{"compound": "Li2Pd7Pt5Cd2", "space_group": "I-42m", "method": "PBE", "remark": "doubtful: it includes the strain energy of another functional's geometry", "alloy formation enthalpy from the P4/mmm parent compounds LiPt6Cd and LiPd6Cd [meV/atom]": -9.056}